Computed values

[the Bethe-Salpeter equation for an X-ray absorption spectrum (on r2SCAN's bands)] Sn₂Be₂SbP₃ (space group C2): cross-section at the first peak of the Be K edge by the Bethe-Salpeter equation = 4.70 Mb
[the Bethe-Salpeter equation for an X-ray absorption spectrum (on r2SCAN's bands)] Be₂ZnS₃ (space group Fdd2) (remark: at one of Be's 3 sites): cross-section at the first peak of the Be K edge by the Bethe-Salpeter equation = 11.8 Mb
[the Bethe-Salpeter equation for an X-ray absorption spectrum (on r2SCAN's bands)] HgBeSe2 (space group I-42d): cross-section at the first peak of the Be K edge by the Bethe-Salpeter equation = 8.80 Mb
[the Bethe-Salpeter equation for an X-ray absorption spectrum (on r2SCAN's bands)] RbBe₂BO₃F₂ (space group R32): cross-section at the first peak of the Be K edge by the Bethe-Salpeter equation = 11.7 Mb
[the Bethe-Salpeter equation for an X-ray absorption spectrum (on r2SCAN's bands)] olivine-type BeNa₂F₄: cross-section at the first peak of the Be K edge by the Bethe-Salpeter equation = 9.60 Mb
[the Bethe-Salpeter equation for an X-ray absorption spectrum (on r2SCAN's bands)] Sn₂Be₂AsP₃ (space group C2): cross-section at the first peak of the Be K edge by the Bethe-Salpeter equation = 4.90 Mb
[the Bethe-Salpeter equation for an X-ray absorption spectrum (on r2SCAN's bands)] ordered BeTe₀.₅S₀.₅ (space group I4̄2d): cross-section at the first peak of the Be K edge by the Bethe-Salpeter equation = 11.3 Mb
[the Bethe-Salpeter equation for an X-ray absorption spectrum (on r2SCAN's bands)] KBe₂BO₃F₂ (space group R32): cross-section at the first peak of the Be K edge by the Bethe-Salpeter equation = 10.8 Mb
[the Bethe-Salpeter equation for an X-ray absorption spectrum (on r2SCAN's bands)] Be2Ge2SbP3 (space group C2): cross-section at the first peak of the Be K edge by the Bethe-Salpeter equation = 4.70 Mb
[the Bethe-Salpeter equation for an X-ray absorption spectrum (on r2SCAN's bands)] Be₃ZnKF₉ (space group P6̄c2): cross-section at the first peak of the Be K edge by the Bethe-Salpeter equation = 9.50 Mb